DFT results

Task: estimate the ωB97M-V//ωB97X-D3(BJ) result for the gas-phase dissociation Ni(CO)3(N2)⁻ (in loosely held pieces) → Ni(CO)2(N2)⁻ + CO (remark: not checked against measurements; the double hybrid and the other functionals disagree).
Answer: energy of dissociation at 0 K 1.15 eV

Task: estimate the ωB97M-V//ωB97X-D3(BJ) result for the Au⁺ + S dissociation channel of isolated AuS⁺ (remark: not checked against measurements; includes a large, rough spin-orbit shift).
Answer: energy of dissociation at 0 K 2.68 eV